Simulation summary

## SnHfS3Se (space group Imm2), P_S (site 1 of 3), substitution level 1/12
HSE06 results
calculated widest gap near the Fermi level: 0.254 eV
calculated gap between filled and empty levels: 0.000 eV

## Ga2Co4Mn2C(101) slab (space group I4/mmm), film 4.2 angstroms in thickness
HSE06 results
remark: doubtful
work function: 4.46 eV

## Ga3In4Sb7 (space group Cm), neutral V_Ga (site 1 of 3), 42-atom supercell
r²SCAN+rVV10 results
net spin moment of the cell: 1.022 μB
largest spin moment on one atom: 0.163 μB

## Sb4S3Se3 (space group Pmc21), sheet, 1 layer
HSE06@PBE results
remark: doubtful
electron affinity: 4.20 eV

## BaSn5Te6 (space group C2/m), (010) surface, 20.4 Å film
r²SCAN+SOC results
ionization energy: 4.89 eV

## In3BiSb2Te9 (space group Cm), sheet, 2-layer
rVV10 results
remark: doubtful
ionization energy: 5.26 eV

## B12SbP (space group R3m)
WC results
calculated band gap: 2.55 eV

## Ni4TiMg (space group F-43m), neutral Ni_Ti, 24-atom supercell
r²SCAN results
density of states within about 0.4 eV of the Fermi level: 0.966 states/eV per atom

## Y3AlN (space group Cmcm), neutral Y vacancy (14-fold site), 30-atom cell, from the pure elements
r²SCAN+SOC results
formation energy: 2.84 eV

## Zr2Mo2C3 (space group P-1), Cl substituting for C (next to 3 Mo and 3 Zr), 1 in 15
HSE06 results
density of states within about 0.4 eV of the Fermi level: 0.334 states/eV per atom

## Al3Fe8Sc (space group P3m1), neutral V_Al (next to 4 Al and 12 Fe), 36-atom simulation cell, with respect to the elemental phases
PET-OMat-S (machine-learned potential) results
formation energy: 2.85 eV

## In3Sc2YN6 (space group P4mm), neutral Sc_In (site 1 of 3), 48-atom supercell
r²SCAN results
calculated widest gap near the Fermi level: 0.804 eV
calculated gap between filled and empty levels: 0.804 eV

## PdPt7Ge2Si6 (space group Pm), neutral V_Pt (site 3 of 7), 32-atom supercell
r²SCAN results
mean outward shift of the defect site's first shell of neighbours: -0.103 Å
largest shift of a host atom: 0.541 Å

## TlPbRbBr6(11-20) slab (space group P312), film 3.8 angstroms in thickness
HSE06 results
calculated smallest direct gap: 3.146 eV

## AlZn2Pd6La3, (10-10) film, approximately 10 Å thick, indexed in the unit cell of the ordered structure
r²SCAN results
work function: 3.52 eV

## Ba3Sr4 (space group I4/mmm), Ta substituting for Sr (next to 6 Ba and 8 Sr), 1 in 20
vdW-DF3-opt2 results
density of states within about 0.4 eV of the Fermi level: 1.605 states/eV per atom

## YPtCuGa2 (space group P4/nmm)
r²SCAN+SOC results
density of states within about 0.4 eV of the Fermi level: 0.480 states/eV per atom

## ordered Ga0.6Al0.4P0.2As0.8 (space group Cm)
HSE06 results
volume: 22.4 Å³/atom

## ordered Cd0.2Zn0.8Se0.8Te0.2(100) slab (space group I-4m2), film 6.2 angstroms in thickness
HSE06 results
electron affinity: 3.51 eV

## Pd3Pt4Fe2 (space group C2/m)
EAM (force field) results
lowest optical phonon at the zone centre (negative if imaginary): 67.49 cm⁻¹

## WTiZrSi2 (space group Cmmm)
AM05 results
formation energy: -0.76 eV/atom

## PtSn3S8 (space group R-3m), sheet, 2-layer
r²SCAN+D3(BJ) results
ionization energy: 6.73 eV

## CrMo4W4(010) slab (space group Fmmm), film 14.0 angstroms in thickness
r²SCAN results
work function: 4.29 eV

## ZnTl2F4(001) slab (space group I4/mmm), film 13.8 angstroms in thickness
HSE06 results
calculated band gap: 5.09 eV